Computed values

CdMgO<sub>4</sub>Zn<sub>2</sub> (space group I-42m), neutral vacant Mg site (Va<sub>Mg</sub>), 32-atom simulation cell by LDA -> computed maximum gap around the Fermi energy 0.876 eV, computed highest occupied to lowest unoccupied eigenvalue gap 0.000 eV
CeCu2Si2 (space group No. 139), neutral copper-site vacancy (V_{Cu}), 25-atom supercell, referenced to the pure elements by SevenNet-0 (machine-learned potential) -> E<sub>form</sub> 1.0 eV
Mg<sub>2</sub>Pt<sub>9</sub>Y (space group P4/mmm), Ca dopant on a Mg site (Ca<sub>Mg</sub>), 1 out of 4 by HSE -> ΔE<sub>sub</sub> 0.3 eV
(100) Au<sub>3</sub>Pt surface (space group I4/mmm), film 10.3 angstroms in thickness by HSE -> computed VBM–CBM gap 0.0 eV
LaTi<sub>2</sub>Zn<sub>9</sub> (space group R-3m) by r²SCAN -> length of lattice vector a 5.196 angstrom, c 24.98 angstrom
CaCoOS (space group Cmc2<sub>1</sub>), neutral interstitial H (H<sub>i</sub>), 32-atom simulation cell by PBEsol+DMFT -> largest long-lived d-shell local moment in the paramagnetic state 2.794 μ_B, max. instantaneous d moment 2.837 μ_B
C<sub>4</sub>NbTa<sub>3</sub> (space group Fmm2) by PET-OMAD-S (machine-learned potential) -> volume per atom 11 Å^3/atom
ClI<sub>2</sub>Sc (space group C2/m), 2D slab, layer number N = 1 by BEEF-vdW (remark: doubtful: it includes the strain energy of another functional's geometry) -> formation energy from the elements -1.7 eV/atom
Ge<sub>7</sub>Si<sub>2</sub>Sn<sub>3</sub> (space group Cm), As dopant on a Ge site (As<sub>Ge</sub>) (site 3 of 7), 1 out of 21 by r²SCAN+rVV10 (remark: doubtful: it includes the strain energy of another functional's geometry) -> ΔE<sub>sub</sub> 0.5 eV
Co<sub>7</sub>NiPd<sub>2</sub> (space group P3m1), Cu dopant on a Co site (Cu<sub>Co</sub>) (site 4 of 7), with 14.3% copper by optPBE-vdW -> electronic DOS in a window of about ±0.4 eV centered on the Fermi energy 1.034 states/eV per atom, spin polarization near the Fermi level -63.92 %, M<sub>tot</sub> per cell 11.23 μ_B, largest on-site spin moment 1.792 μ_B
CdO (space group I4/mcm), (101) surface, 8.0 Å film by GGA-PBEsol -> surface energy per unit area 0.7 J/m2 [experimental value: CdO (Fm-3m): mean surface energy 0.5 J/m² (rough surface enthalpy from heat of dissolution of powder, heat of solution calorimetry)]
CMo<sub>6</sub>N<sub>3</sub>Ti<sub>2</sub> (space group C2), O dopant on a N site (O<sub>N</sub>) (next to 6 Mo), 1 out of 9 by HSE (remark: doubtful: it includes the strain energy of another functional's geometry) -> ΔE<sub>sub</sub> -0.7 eV
Ni<sub>2</sub>RuSi<sub>4</sub>W<sub>2</sub> (space group P3m1) by WC -> electronic DOS in a window of about ±0.2 eV centered on the Fermi energy 0.424 states/eV per atom
Mg<sub>5</sub>N<sub>8</sub>Ta<sub>3</sub> (space group R-3m), neutral Mg on the Ta site (Mg<sub>Ta</sub>), 32-atom cell, μ<sub>i</sub> = μ<sub>i</sub>(pure element) by GGA-PBEsol -> E<sub>form</sub> 2.8 eV
Al<sub>2</sub>In (space group P-3m1), Ge dopant on an Al site (Ge<sub>Al</sub>), 1 out of 18 by r²SCAN (remark: doubtful: the k-mesh, or the interpolation on it, may be too coarse) -> length of lattice vector a 3.108 angstrom, c 7.063 angstrom, avg. dopant–NN distance (12 neighbors) 3.084 angstrom, change in cell volume per atom 1.378 %
LaNiPt<sub>4</sub> (space group P-31m), neutral vacant La site (Va<sub>La</sub>) (next to 18 Pt), 36-atom cell, μ<sub>i</sub> = μ<sub>i</sub>(pure element) by r²SCAN+SOC (remark: doubtful: it includes the strain energy of another functional's geometry) -> E<sub>form</sub> 6.0 eV